Calculated properties

Compound & Space group & System & Theory & Remark & Result \\
\hline
GaN & - & P replacing N paired with Ca replacing Ga & HSE & Ca_Ga–P_N can rearrange into a lower defect & association energy ((Ca$_\text{Ga}$–P$_\text{N}$)$^{+1}$ from Ca$_\text{Ga}^{0}$ + P$_\text{N}^{+1}$, > 0 is attractive) 0.99 eV; association energy ((Ca$_\text{Ga}$–P$_\text{N}$)$^{0}$ from Ca$_\text{Ga}^{0}$ + P$_\text{N}^{0}$, > 0 is attractive) 0.12 eV; association energy ((Ca$_\text{Ga}$–P$_\text{N}$)$^{-1}$ from Ca$_\text{Ga}^{-1}$ + P$_\text{N}^{0}$, > 0 is attractive) -0.50 eV \\
weberite-type GaNiAg$_{2}$F$_{7}$ & - & (011) face, terminated by F (out of 3 F) over F, 2 F, AgNi$_{2}$Ga, 2 F, F, 3 F and F, from the bulk band edges & r²SCAN+U & - & VBM depth below vacuum 7.56 eV \\
Ga$_{2}$Au$_{2}$AgCa & P$\bar{3}$m1 & (10$\bar{1}$0) face, terminated by a half layer of CaAg over AuGa & r²SCAN & - & change in distance of the outermost Ca atoms from the slab midplane on relaxation -0.36 Å; change in distance of the outermost Ag atoms from the slab midplane on relaxation -0.22 Å \\
Ti4ON3 & Pm-3m & (210) surface, ending in TiN (out of Ti2ON) over Ti2N2 & r²SCAN & - & electron work function 2.92 eV \\